At the HSE06 hybrid DFT level, Cd1 Cu4 O6 Sr1 (space group Pmm2, No. 25) (remark: doubtful: the cell and its end members may not have kept one structure) shows a ΔH_mix relative to SrCu2O3 (Pmmn) and CdCu2O3 (Pmmn) of 7.105 meV/atom.